DFT results

Calculations on Pd2Ag2Zn (I4/mmm) (spin-orbit: if heavy) with r²SCAN yield an electrical resistivity of a square nanowire 8 nm wide at room temperature (r2SCAN, with any SOC correction) of 19.1 μΩ·cm.

With HSE06, we obtain for BaGe2O5 (Cmce, #64) a calculated min. direct gap of 3.96 eV, a crystal density of 6.12 g cm⁻³ and an E_compound − E_competing phases of 59 meV/atom.

Calculations on AgAu2Ge2Si3P6 (I-42m) with r²SCAN yield a net spin moment of 0.00 μB per atom.

With r²SCAN, we obtain for Pd2Al2O7 (C2/m) a formation energy per atom of -1.72 eV/atom.

Calculations on TiTa2O3 (P4/mmm, #123) with Meep, on r2SCAN+U yield a wire-grid polarization extinction ratio (PER) at 365 nm of 19.8 dB and a wire grid polariser transmission at 365 nm of 64 %.

With r²SCAN, we obtain for LiCuBe4 (F-43m, #216) a V/N of 9.1 A^3/atom.

With HSE06, we obtain for Cs3BiTe3 (Pnma, #62) a calculated min. direct gap of 1.73 eV and a calculated Eg (with SOC) of 1.38 eV.

With r²SCAN, we obtain for Te2Se (P21/c, #14) a net spin moment of 0.00 μB per atom.

Calculations on MnFeCoSi (F-43m, #216) with r²SCAN yield a formation energy per atom of -0.31 eV/atom.

With r²SCAN, we obtain for KBaNb2O6 (Fm-3m) a calculated energy band gap of 0.00 eV.

Calculations on ZrTeSe2 (Pm, #6) with r2SCAN+rVV10 yield a crystal density of 6.02 g cm⁻³, an E_compound − E_competing phases of 48 meV/atom and a cohesive energy per atom of 4.60 eV/atom.

With HSE06, we obtain for SrCaYInTe4 (P2/m) a calculated min. direct gap of 1.67 eV.

With AMSET without the carriers' screening of phonons (r2SCAN's bands fitted to HSE06's, with spin-orbit coupling), we obtain for CsGaP2 (P21) (temperature: 900, bands: hse06, carriers: electrons, doping: 19) an AMSET-calculated electron mobility μe at 900 K of 8 cm² V⁻¹ s⁻¹, an electron mobility μe at 900 K along the second-highest-mobility axis (AMSET) of 7 cm² V⁻¹ s⁻¹, a POP share of the total electron scattering rate at 900 K (pure crystal) of 97 %, an electron POP scattering rate at 900 K (undoped crystal) of 276.6 per ps, an electron mobility at n = 10¹⁹ cm⁻³ and 900 K (AMSET) of 7 cm² V⁻¹ s⁻¹ and a σ (AMSET, ne = 10¹⁹ cm⁻³, T = 900 K) of 12 S/cm.

Calculations on NbV3O10 (P-4m2) with TASK yield a calculated offset of the lowest direct gap above the band gap from the TASK meta-GGA of 0.00 eV.

With HSE06, we obtain for Cu3In2AlO6 (C2/m, #12) a calculated energy band gap of 2.12 eV.

Calculations on Cd2Si2AsP3 (C2) with AMSET without the carriers' screening of phonons (r2SCAN's bands fitted to HSE06's, with spin-orbit coupling) yield a hole mobility at 900 K (AMSET) of 21 cm² V⁻¹ s⁻¹, a Seebeck coefficient calculated with AMSET at 900 K and a hole concentration of 10¹⁹ cm⁻³ of 480 μV/K, an AMSET-calculated p-type mobility at 900 K along the axis with the second-highest mobility of 19 cm² V⁻¹ s⁻¹, an inverse hole lifetime due to polar phonons in the impurity-free crystal at 900 K of 98.1 per ps, a relative contribution of polar optical phonons to hole scattering in the pure crystal at 900 K of 90 % and an AMSET electrical conductivity at 900 K for a hole concentration of 10¹⁹ cm⁻³ of 26 S/cm.